Calculated properties

Q: What does r2SCAN give for a V_O defect in the vicinity of the polar-face 4H-SiC/nitrided SiO2 interface (0.9 Å into the amorphous SiO2 from interface 1, the Si face, (0001), of 4H-SiC against nitrided SiO2) (remark: one site in one model; one charge is only metastable; the same calculation in HSE06 missed its lab check)?
A: The transition level above valence band of 4H-SiC (+2/0) is -0.13 eV and the transition level above valence band of 4H-SiC (+1/0) is -0.26 eV.